First-principles data

Compound & Space group & System & Method & Result \\
\hline
TlTc2Zr3 & P-3m1 & (11-20) facet, slab: large & DFT (r2SCAN) & adsorption energy of F by r2SCAN -2.458 eV \\
SrZrO3 & Cmcm & (001) surface & r2SCAN+rVV10 & surface energy 1.39 J/m² \\
MnPaSi2 & Cmcm & - & DFT (r2SCAN) & volume 17.0 Å³ per atom \\
PdMnTe4 & C2/m & - & r2SCAN+rVV10 & magnetic moment 0.00 μB per atom \\
Mo4Y2O15 & P21/c & - & DFT (r2SCAN) & density 3.98 g/cm³; energy above competing phases -3 meV/atom; cohesive energy 6.10 eV/atom \\
magnesium hafnate (MgHfO3) & R3c & ion: H, by: interstitial, directions: 3 & a learned potential (on structures that it relaxed and DFT didn't) & migration barrier for interstitial H in all three directions, by a learned potential 0.752 eV \\
SnTi3C & Cmcm & (011) facet & DFT (r2SCAN) & work function 3.83 eV \\
ZrHf2N & C2/c & (310) facet & DFT (r2SCAN) & surface energy 1.99 J/m² \\
Al2Cu2TeS3 & C2 & - & DFT (r2SCAN) & formation energy -0.80 eV per atom \\
GaSr3N3 & P63/m & - & DFT (r2SCAN) & magnetic moment 0.00 μB per atom \\
PdIr2 & P-3m1 & - & DFT (r2SCAN) & spin polarisation of the current, negative for the minority spin 0.00 %; lowest plasma frequency of any direction 7.22 eV; highest plasma frequency of any direction 8.13 eV; resistivity times mean free path 4.9 10⁻¹⁶ Ω m²; resistivity times mean free path, along the best axis 4.7 10⁻¹⁶ Ω m²; resistivity times mean free path, along the worst axis 5.2 10⁻¹⁶ Ω m² \\
SnMg2GeN4 & Pmn21 & interstitial Ag (Ag_i) & r2SCAN, against HSE06's band edges & defect's deepest level, from the nearer band edge 0.28 eV \\
AlZr2N & P63/mmc & - & DFT (r2SCAN) & resistivity times mean free path 16.1 10⁻¹⁶ Ω m²; resistivity times mean free path, along the best axis 15.8 10⁻¹⁶ Ω m²; resistivity times mean free path, along the worst axis 16.6 10⁻¹⁶ Ω m²; spin polarisation of the current, negative for the minority spin 0.00 % \\
CdGaAsS & Pca21 & - & hybrid DFT (HSE06) & calculated least direct gap 1.72 eV; calculated band gap with spin-orbit coupling 1.64 eV \\
Hg3TeI4 & Cc & (132) facet & r2SCAN+rVV10 & semilocal electron affinity 4.57 eV; semilocal ionisation energy 6.20 eV \\
RhErP & Pnma & (101) facet & the study of adsorption in HSE06 (starting from r2SCAN's structures) & adsorption energy of H by HSE06 -0.67 eV; adsorption energy of CO by HSE06 -1.509 eV; adsorption energy of H less that of CO by HSE06 0.84 eV \\
RhFe7Se16 & R-3 & - & DFT (r2SCAN) & shear modulus 106 GPa; Young's modulus 249 GPa \\
Mo2O4(PO4) & P212121 & - & r2SCAN+U & bulk modulus 65 GPa \\
BiLa3Se6 & Pnnm & - & r2SCANh & volume 28.4 Å³ per atom \\
PrRhIn2 & Cmcm & (130) surface & DFT (r2SCAN) & surface energy 0.97 J/m² \\
NaSr6NbB6O18 & R-3 & - & r2SCAN (on a learned potential's structures, which DFT didn't relax again where its forces were small, with any size correction from that potential's own relaxations) & migration barrier for interstitial H in all three directions 0.416 eV \\
AuFe3N & Pm-3m & - & DFT (r2SCAN) & energy of the cheapest swap of two unlike atoms 2.13 eV \\
In5As3S3 & Cm & - & hybrid DFT (HSE06) & calculated band gap 1.50 eV \\
MoVAlO7 & Pnma & (100) facet & r2SCAN+U & ionization energy 8.49 eV \\